First-principles data

PBE0-D3(BJ)//ωB97X-D3(BJ) gives the gas-phase dissociation Pt(MeCp)Me2(NH2) → Pt(MeCp)Me(NH2) + CH3 (remark: not checked against measurements) a bond dissociation energy at 0 K of 1.83 eV.
B2GP-PLYP-D3(BJ)//ωB97X-D3(BJ) predicts that the gas-phase dissociation Cu(nacnac)(OH2) → Cu(OH2) + nacnac (nacnac: N,N'-dimethyl-2,4-pentanediiminato) (remark: not checked against measurements; spin-contaminated) has a bond dissociation energy at 0 K of 3.95 eV.